r²SCAN predicts that CuHgTe₂ (I4̄2d) has an E_form of -0.1 eV atom⁻¹.

PBEsol predicts that MgGa (I4₁/a) has a shear modulus G of 20 GPa and a Young's modulus of 54 GPa.

r²SCAN gives ZrNb₂O₆ (P4₂/mnm) (spin-restricted) an E_form of -3.0 eV atom⁻¹.

r²SCAN predicts that the (1 3 1) surface of Ti₅Sb (Cmmm) has a work function φ of 4.1 eV.

r2SCAN+U predicts that SnVO₄ (Cmmm) has a computed minimum direct band gap of 1.27 eV.

r²SCAN predicts that the (0 0 1) surface of Mn₆RhPt (P4/mmm) has a specific surface energy of 1.8 J/m^2.

In the lab, FeNbO4 (P2/c) shows an optical gap of 2.04 eV (monoclinic, powder, diffuse reflectance). PBEsol+DMFT at 600 K, paramagnetic predicts that monoclinic FeNbO4 (P2/c) has a DMFT instantaneous local magnetic moment of 4.715 Bohr magnetons, a DMFT persistent local moment of 4.68 Bohr magnetons and a band gap of the paramagnetic state from DMFT of 2.9 eV.

HSE06 gives Bi₂Sn₃Se₆ (Cmcm) a computed electronic band gap of 0.4 eV.